First-principles data

Within PET-OMAD-S (machine-learned potential), RuSc₂ (P4/mmm) is found to have an elastic stiffness coefficient c44 of 35.62 GPa, an ω_max(Γ) of the simulation cell of 297.7 1/cm, a ν_VRH of 0.299, a longitudinal wave speed cL in a polycrystal of 4.812 km s⁻¹, a transverse wave speed cT in a polycrystalline solid of 2.577 km s⁻¹ and a ΘD (elastic) of 322.6 K. Within DFT-r2SCAN, GaZnPO (Pmc2₁) is found to have a formation energy from the elements of -0.89 eV/atom. Within PET-OMAD-S (machine-learned potential), V4PdIn (Cmmm) is found to have a volume per atom of 14.4 A^3/atom. Ti₃Te₂Se (R32) was studied in mBEEF (remark: doubtful: it includes the strain energy of another functional's geometry), where its formation energy from the elements equals -0.78 eV/atom.